DFT results

formula, symmetry, functional, result
Pd3S, Cmcm, DFT (r2SCAN), atomic volume 15.8 Å^3/atom
HfScTi2P2, P4mm, DFT (r2SCAN), density of states within about 0.4 eV of the Fermi energy 0.550 states/eV per atom; highest Γ-point phonon frequency of the simulation cell 389.0 1/cm; ScTiP–HfTiP mixing energy (P4/nmm endmembers as reference) -3.645 meV per atom